Computed values

Crystal	Space group	System	Theory	Remark	Result
cubic Li-Hf-Pt-Ga compound LiHfPtGa	F-43m, No. 216	-	PBEsol	-	cell volume per atom 15.1 A^3/atom
W2CuNi	P4/mmm	-	HSE06	without LO-TO splitting	highest optical phonon frequency at Γ 247 1/cm
Ba3SrNb2O9	P-3m1	-	HSE06	-	calculated electronic band gap 4.55 eV
orthorhombic Sc-Mn-Ni-Rh compound Sc2Mn2Ni3Rh	Fmmm, No. 69	-	optB86b-vdW	-	density of states within about 0.4 eV of the Fermi energy 0.610 states/eV per atom; spin polarization P close to the Fermi level -45.87 %; largest local spin magnetic moment μ_spin 3.549 μB
tetragonal platinum germanide (Pt2Ge)	I4/mmm, No. 139	in the unit cell of Pt2Si	r²SCAN	-	300 K lattice-scattering resistivity in the basal plane 5.631 uOhm cm; ρ_ph(300 K) along c 3.805 uOhm cm; e-ph coupling constant 0.297; electronic mean free path at room temperature 31.34 nm
CdZn4STe4	I-4	on the lattice of MgZn4STe4	HSE06	-	calculated E_g^dir 2.121 eV
cubic Ca-Li-Y-In compound CaLiYIn	F-43m, No. 216	in the unit cell of CaLiScIn	BEEF-vdW	-	lowest optical phonon frequency at Γ (imaginary shown as negative) 106.4 1/cm
L11 PtCu	R-3m	-	PBEsol+SOC	-	density of states within about 0.2 eV of the Fermi energy 0.442 states/eV per atom